First-principles data

bilayer of GaSe-type In2SSe (Se-In-In-S from the bottom) on InSe in AbbA CaaC stacking, stacking listed bottom to top, anions in uppercase, layers strained to a common in-plane lattice constant; rev-vdW-DF2 (remark: not checked against measurements; sensitive to the choice of valence shells); relative energy with respect to AbbA BccB stacking -0.42 meV per unit cell; interlayer gap Δz between the interfacial atomic planes 3.027 Å
parallel bilayer of InSe with its upper layer shifted 5/12 of the cell's long diagonal from AbbA AbbA stacking, sites lettered from the bottom, anions in capitals, AbbA BccB is at 1/3; r²SCAN+rVV10 (remark: not checked against measurements); relative energy with respect to AbbA BccB stacking 10.70 meV per unit cell; interlayer gap Δz between the interfacial atomic planes 3.200 Å; electrostatic potential jump from the vacuum below to the vacuum above -0.1 mV